## olivine-type MgAl2S4
an optimally tuned hybrid (PBE-based) results
calculated Eg,dir − Eg,fund (OT hybrid functional): 0.01 eV
tuned fraction of short-range exact exchange: 36.0 %
position variance ⟨r²⟩ − ⟨r⟩² of the tuning Wannier function: 1.98 Å²

## LuZr2N3 (space group Immm), (010) surface
DFT-r2SCAN results
work function Φ: 1.8 eV

## Mg3Nb2O8 (space group C2/c)
r2SCAN+U results
shear modulus: 72 GPa
Young's modulus (Y): 186 GPa

## Sn4SbTe3 (space group I4/mmm)
DFT-r2SCAN results
principal plasma energy ratio ħω_p,mid/ħω_p,max: 1
solar absorptivity of a planar surface: 29 %
daylight transmittance at a film thickness of 10 nm: 12 %
plasmonic FOM (−Re ε/Im ε) at 633 nm: 0.58
reflectance R at λ = 633 nm: 75 %
633 nm reflectivity contrast between light polarizations: 2 points